First-principles data

PBEsol predicts that the band of the antisymmetric C-H stretch of CH3 bonded to N (the higher in wavenumber of 2 such; one mode per cell) at the reacting site after the step O-H* + (O)2Hf(NEtMe)2* → (O)3Hf(NEtMe)* + HNEtMe (earlier: Hf(NEtMe)4 binds at O-H and loses NEtMe as HNEtMe, then the grafted group loses NEtMe as HNEtMe to another O-H) on amorphous SiO<sub>2</sub> with a surface OH density of 4.1 nm⁻² (in-plane cell area of 1.5 nm²) (remark: one small patch, and a learned potential made the glass; the product may have lower forms) has an average length of the stretching bonds of 1.103 Å.